Calculated properties

reaction Ru(tmm)* → Ru(CH2C(CH)CH2)* + H* on Ru(0001) precovered with 11.8 O per nm², 1.02 nm² cell, tmm: trimethylenemethane; optB88-vdW//rev-vdW-DF2 (remark: the same calculation in rev-vdW-DF2 missed its lab check on clean surfaces' barriers; the layer rearranges into a higher form than its reference, and a lower one may exist; it binds differently on the clean surface); ΔE<sub>a</sub>,app (covered − clean), with gas-phase reference states: 2.41 eV
the reaction MoCp(CO)2(NO)* → Mo(CO)2(NO)* + (Cp)* on Mo(321) precovered with 1.8 (Cp) per nm², 1.67 nm² cell; r2SCAN+rVV10//rev-vdW-DF2 (remark: the same calculation in rev-vdW-DF2 missed its lab check on clean surfaces' barriers; the barrier may be far too high, as the path may not begin at the reactant's lowest pose; the clean surface's value is doubtful); ΔE<sub>a</sub>,app (covered − clean), with gas-phase reference states: 0.88 eV